Ca₂LaNbO₆ (No. 146), P atom occupying an O lattice site (next to 2 Ca, 1 La and 1 Nb), 1 out of 18 by PBEsol+SOC -> net spin moment of the cell 1 μB, largest spin moment on one atom 0.302 μB, largest orbital moment on one atom, in size 0.003 μB
Y₂Cu₂Te (No. 187), Mn atom occupying a Cu lattice site (site 2 of 2), 12.5% Mn substitution by r2SCAN (remark: doubtful) -> net spin moment of the cell 3.896 μB
Sr₃Sc₄O₉ (No. 146), Hg atom occupying a Sc lattice site (site 2 of 4), 1 out of 8 by r²SCAN+D3(BJ) -> net spin moment of the cell 1 μB, largest spin moment on one atom 0.157 μB
MgPbSn₂Te₄ (No. 10), Bi atom occupying a Pb lattice site, 1 out of 4 by HSE12 (remark: doubtful) -> net spin moment of the cell 1 μB, largest spin moment on one atom 0.290 μB
P₂WO₈ (No. 2), H atom occupying an O lattice site (site 4 of 6), 1 out of 32 by r²SCAN+rVV10 -> net spin moment of the cell 1 μB
cubic perovskite SrSiO₃, Er atom occupying a Sr lattice site, 25% Er substitution by PBEsol+SOC (remark: doubtful) -> net spin moment of the cell 2.215 μB, largest spin moment on one atom 2.160 μB, largest orbital moment on one atom, in size 2.640 μB
W₃MoS₂Se₄Te₂ (No. 156), Br atom occupying a Se lattice site (site 3 of 4), 1 out of 12 by TASK (remark: doubtful) -> net spin moment of the cell 0.047 μB, largest spin moment on one atom 0.010 μB
Fe₂Pt (No. 227), Ir atom occupying a Pt lattice site, 1 out of 8 by rMS-RPBEl (remark: doubtful) -> net spin moment of the cell 46.7 μB
CaAgRhH₆ (No. 216), Na atom occupying a Ca lattice site, 1 out of 8 by mBEEF (remark: doubtful: the moment doesn't fit the electron count, so bands are partly filled on this k-mesh) -> net spin moment of the cell 0.750 μB, largest spin moment on one atom 0.042 μB
Al₇P₂AsSb₄ (No. 160), Sn atom occupying a Sb lattice site (site 1 of 4), 1 out of 16 by r²SCAN+D3(BJ) (remark: doubtful: the moment doesn't fit the electron count, so bands are partly filled on this k-mesh) -> net spin moment of the cell 0.556 μB, largest spin moment on one atom 0.094 μB
NiTa₂O₆ (No. 136), Fe atom occupying a Ni lattice site, 1 out of 4 by EV93 -> net spin moment of the cell 9.999 μB, largest spin moment on one atom 3.667 μB
FeIr₇ (No. 225), neutral missing Ir atom (site 1 of 3), 32-atom host supercell by PBEsol (remark: doubtful) -> net spin moment of the cell 0.438 μB
YFe₄As₂ (No. 136), Ge atom occupying an As lattice site, 1 out of 8 by r²SCAN+rVV10 (remark: doubtful) -> net spin moment of the cell 42.6 μB
W₃MoSe₄Te₄ (No. 187), neutral missing Se atom (next to 3 Mo), 48-atom host supercell by mBEEF (remark: doubtful) -> net spin moment of the cell 0.125 μB, largest spin moment on one atom 0.052 μB
V2O3F3 (P1), Nb substituting for V (site 1 of 4), 1 in 12 by r²SCAN+rVV10 -> net spin moment of the cell 6 μB, largest spin moment on one atom 0.773 μB
cubic BaZrO₃ (No. 221), Cr atom occupying a Zr lattice site, 25% Cr substitution by PBEsol+U -> net spin moment of the cell 2 μB, largest spin moment on one atom 2.453 μB
CaGa₄O₇ (No. 15), As atom occupying an O lattice site (site 3 of 4), 1 out of 14 by LDA -> net spin moment of the cell 1 μB, largest spin moment on one atom 0.773 μB
Sc₅Al₃N₈ (No. 10), Hg atom occupying an Al lattice site (site 1 of 2), 1 out of 6 by optB88-vdW (remark: doubtful) -> net spin moment of the cell 0.000 μB, largest spin moment on one atom 0.000 μB
Ga6P3AsSb2 (P3m1), neutral Sb vacancy (site 2 of 2), 36-atom cell by PBEsol+D3(BJ) (remark: doubtful) -> net spin moment of the cell 0.314 μB, largest spin moment on one atom 0.051 μB
Ba₃Mg₂Cu₂Sb₄ (No. 164), neutral missing Ba atom (9-fold site), 44-atom host supercell by PBEsol+U (remark: doubtful) -> net spin moment of the cell 0.443 μB, largest spin moment on one atom 0.017 μB
Ba2MnWO6 (I4/mmm), Ta substituting for W, 1 in 4 by r2SCAN (remark: not the ground state) -> net spin moment of the cell 19 μB, largest spin moment on one atom 4.332 μB
MgPt₃O₆ (No. 65), Sc atom occupying a Mg lattice site, 1 out of 4 by r²SCAN+rVV10 -> net spin moment of the cell 1 μB, largest spin moment on one atom 0.075 μB
K₂CaCdSb₂ (No. 115), Bi atom occupying a Cd lattice site, 1 out of 4 by vdW-DF-cx (remark: doubtful: the moment doesn't fit the electron count, so bands are partly filled on this k-mesh) -> net spin moment of the cell 0.704 μB, largest spin moment on one atom 0.231 μB
MgZn2CrN4 (Pmn21), Ga substituting for Zn, 1 in 8 by PBEsol -> net spin moment of the cell 1 μB, largest spin moment on one atom 0.235 μB